Simulation summary

Q: What does HSE06 hybrid DFT give for neutral Ag on the Cs site in AgLuCs₂Cl₆ (Fm3̄m, cubic) (40-atom cell, from the pure elements) (remark: doubtful: it includes the strain energy of another functional's geometry)?
A: The E_f is 3.86 eV.